Calculated properties

rev-vdW-DF2 on r2SCAN+rVV10 geometries run on a-SiO2 with a low mass density, one H2 molecule, guest in the most stable position of one cell, its centre 3.11 Å from the nearest atom of the empty glass, nearest guest–host pair H–O at 2.77 Å (remark: not checked against measurements; the glass is a bond-switching model) finished: incorporation energy E_inc (free-gas reference, negative means bound) = -0.14 eV
PBEsol on rescaled r2SCAN geometries run on Ni3Si (space group Pm-3m), F trapped at a vacancy of Si, F next to 12 Ni, including the vacancy's formation, F taken from F2 gas, removed Si referred to the pure element (remark: not checked against measurements; it has a very soft mode at the vacancy, so its vibrations are rough) finished: solution energy including r2SCAN zero-point energy = 3.10 eV
RPBE on r2SCAN geometries run on ZrN (space group No. 225), Li(Zr) (remark: not checked against measurements) finished: dissolution energy of Li with elemental bulk Li and Zr as reference states = 1.00 eV
PBE0-D3(BJ) on r2SCAN+rVV10 geometries run on Si2N2O in non-crystalline form, one H2 molecule, guest in the most stable position of one cell, its centre 3.18 Å from the nearest atom of the empty glass, nearest guest–host pair H–O at 2.82 Å (remark: not checked against measurements; a learned potential made the glass) finished: incorporation energy E_inc (free-gas reference, negative means bound) = -0.20 eV
r2SCAN meta-GGA run on WN (space group No. 221), Cu(W), chemical potentials bounded by the elemental phases or spontaneous vacancy formation, competing compounds not considered (remark: not checked against measurements) finished: defect formation energy of dissolved Cu, W-rich chemical potentials, bulk Cu reference = 3.07 eV, defect formation energy of dissolved Cu, N-rich chemical potentials, bulk Cu reference = 2.11 eV
PBEsol on r2SCAN geometries run on interstitially incorporated Cu in amorphous La2O3, net charge -1, Fermi energy at midgap, cell average over ground-state sites (remark: not checked against measurements; a learned potential made the glass; the glass settled further in some cells) finished: heat of solution relative to bulk Cu = 2.06 eV, E_sol (ref. free Cu atom) = -2.02 eV
PBE0-D3(BJ) on r2SCAN+rVV10 geometries run on a-BN with sp² hybridization, one N2 molecule, guest in the most stable position of one cell, its centre 3.23 Å from the nearest atom of the empty glass, nearest guest–host pair N–B at 3.07 Å (remark: not checked against measurements; the glass is a bond-switching model; for the intact gas, which may also react with the glass) finished: incorporation energy E_inc (free-gas reference, negative means bound) = -0.34 eV
r2SCAN on r2SCAN+rVV10 geometries run on Al2O3 in non-crystalline form, one He atom, guest in the most stable position of one cell, its centre 2.5 Å from the nearest atom of the empty glass, nearest guest–host pair He–O at 2.53 Å (remark: not checked against measurements; a learned potential made the glass) finished: incorporation energy E_inc (free-gas reference, negative means bound) = 0.21 eV
r2SCAN+rVV10 on r2SCAN geometries run on an extra Cu atom in organosilicate glass (SiCOH) with one methyl group to each Si, charge 0, mean over cells' lowest sites (remark: not checked against measurements; the glass is a bond-switching model) finished: heat of solution relative to bulk Cu = 3.34 eV, E_sol (ref. free Cu atom) = -0.79 eV
HSE06 on r2SCAN geometries run on Co interstitial in hydrogenated amorphous silicon nitride (a-SiN:H, 20 at.% H), net charge -1, Fermi energy at midgap, cell average over ground-state sites (remark: not checked against measurements; the glass is a bond-switching model; this method may prefer other sites) finished: E_sol (ref. free Co atom) = -1.44 eV
RPBE on rescaled r2SCAN geometries run on AlRu (space group No. 221), N bound to the Al vacancy, N coordinated by 1 Al and 4 Ru, one Ru displaced from its site onto the Al sublattice, vacancy formation energy included, N referenced to N2 gas and removed Al to elemental Al (remark: not checked against measurements) finished: heat of solution without zero-point correction = 3.95 eV, solution energy including r2SCAN zero-point energy = 3.99 eV
r2SCAN on r2SCAN+rVV10 geometries run on CH2-bridged OSG (SiCOH) with CH2 at 25% of the bridging sites (modeled as Si32C16O48H32), one Ne atom, guest in the most stable position of one cell, its centre 2.73 Å from the nearest atom of the empty glass, nearest guest–host pair Ne–H at 2.74 Å (remark: not checked against measurements; the glass is a bond-switching model) finished: incorporation energy E_inc (free-gas reference, negative means bound) = -0.05 eV
PBEsol on r2SCAN geometries run on Ti5Si3 (space group No. 193), Ni(Ti), energetically preferred site among the inequivalent ones (remark: not checked against measurements; a lower electronic state may exist) finished: dissolution energy of Ni with elemental bulk Ni and Ti as reference states = 0.89 eV
PBEsol on rescaled r2SCAN geometries run on Ru (space group No. 194), bound vacancy–boron pair, B coordinated by 8 Ru, vacancy formation energy included, B from B2H6 releasing H2 (remark: not checked against measurements) finished: heat of solution without zero-point correction = 2.04 eV, solution energy including r2SCAN zero-point energy = 1.65 eV
r2SCAN meta-GGA run on MoSi2 (space group No. 139), Ti(Si) (remark: not checked against measurements; may not be converged with the cell's size) finished: dissolution energy of Ti with elemental bulk Ti and Si as reference states = 0.84 eV
r2SCAN meta-GGA run on TiN (space group No. 225), Ru(Ti), chemical potentials bounded by the elemental phases or spontaneous vacancy formation, competing compounds not considered (remark: not checked against measurements) finished: defect formation energy of dissolved Ru, Ti-rich chemical potentials, bulk Ru reference = 4.07 eV, defect formation energy of dissolved Ru, N-rich chemical potentials, bulk Ru reference = 1.85 eV
PBEsol on rescaled r2SCAN geometries run on Mo2C (space group No. 60), H(i), most stable position, H coordination: 6 Mo + 2 C, H source: H2(g) (remark: not checked against measurements) finished: heat of solution without zero-point correction = -0.04 eV, solution energy including r2SCAN zero-point energy = -0.03 eV
PBE0-D3(BJ) on r2SCAN+rVV10 geometries run on a-SiOCN containing 11 at.% H (Si40O40N18C10H14 cell), one triplet O2 molecule, guest in the most stable position of one cell, its centre 2.95 Å from the nearest atom of the empty glass, nearest guest–host pair O–H at 2.54 Å (remark: not checked against measurements; the glass is a bond-switching model; the search can miss sites where the gas takes an electron or reacts) finished: incorporation energy E_inc (free-gas reference, negative means bound) = -0.23 eV
r2SCAN+rVV10 on rescaled r2SCAN geometries run on ScAl3 (space group No. 221), Ar(i), most stable site, Ar takes a site of Al and pushes that atom out, Ar next to 9 Al and 4 Sc, host Al displaced off the lattice sites, Ar taken from Ar gas (remark: not checked against measurements; the small cell strains the interstitial, raising its energy) finished: heat of solution without zero-point correction = 7.90 eV, solution energy including r2SCAN zero-point energy = 7.92 eV
r2SCAN meta-GGA run on MoN (space group No. 62), Co(N) (remark: not checked against measurements; the perfect host can distort, which makes this less sure) finished: heat of solution of cobalt (references: bulk Co, N2) = 4.79 eV
PBE0-D3(BJ) on r2SCAN+rVV10 geometries run on hydrogenated amorphous silicon carbonitride (SiCN:H) with 39% H (modelled as Si36N22C28H54), one CO2 molecule, at one cell's lowest site, centred 2.13 Å from the nearest atom of the undisturbed glass, closest contact C to H 2.25 Å (remark: not checked against measurements; the glass is a bond-switching model; for the intact gas, which may also react with the glass) finished: incorporation energy E_inc (free-gas reference, negative means bound) = -0.32 eV
r2SCAN+rVV10 run on Al3O3N in non-crystalline form, one Ar atom, guest in the most stable position of one cell, its centre 2.14 Å from the nearest atom of the empty glass, nearest guest–host pair Ar–O at 2.50 Å (remark: not checked against measurements; a learned potential made the glass) finished: incorporation energy E_inc (free-gas reference, negative means bound) = 1.94 eV, ΔZPE of dissolution = 0.03 eV
RPBE on rescaled r2SCAN geometries run on Mo (space group Im-3m), interstitial B, most stable site, B next to 6 Mo, B taken from B2H6 with release of H2 (remark: the same calculation in r2SCAN missed its lab check on heats of solution) finished: heat of solution without zero-point correction = 1.67 eV, solution energy including r2SCAN zero-point energy = 1.37 eV
r2SCAN+rVV10 run on Si4O5N2 in non-crystalline form, one HF molecule, guest in the most stable position of one cell, its centre 2.47 Å from the nearest atom of the empty glass, nearest guest–host pair H–O at 1.61 Å (remark: not checked against measurements; a learned potential made the glass; for the intact gas, which may also react with the glass) finished: incorporation energy E_inc (free-gas reference, negative means bound) = -0.54 eV, ΔZPE of dissolution = 0.07 eV